When Hf4ZrC4 (I4/m, #87) is calculated with N12, the E_f is -0.90 eV per atom. We ran MGGAC on Rh3Ni2Cu (P3m1, #156) and found that its total magnetic moment per atom is 0.63 μB/atom. We ran OFR2 on TiNi4Au (F-43m) (at 2.5 GPa) and found that its DOS near E_F (about ±0.2 eV) is 0.625 states/eV per atom. We ran GGA-PBEsol on CaGaAlSe2TeS (P1, #1) (remark: doubtful) and found that its hole eff. mass (directional harmonic avg.) is 1.228 m0. When calcium tetraborate (CaB4O7) (Cmcm, #63) (under biaxial strain of +3.6% in the (001) plane, other dimensions fixed) is calculated with DD-r2SCANH, the calculated energy gap is 9.99 eV. We ran GW (G₀W₀@r2SCAN) on Sc2In2N3F3 (C2, #5) and found that its onset of the high-absorption region (α ≥ 10/μm) is 3.712 eV, its spectral reflectance at 589 nm is 15.04 %, its refractive index at 589 nm is 2.267, its extinction coefficient k at 589 nm is 0.000, its refractive index at 193 nm is 2.002 and its extinction coefficient k at 193 nm is 1.342. When NaLiRaSnS4 (I-4, #82) is calculated with HSE, the calculated energy gap is 3.77 eV. We ran SevenNet-0 (machine-learned potential) on ordered In0.5Ga0.5As0.25Sb0.75 (R-3m, #166) and found that its atomic volume is 25.3 Å^3/atom.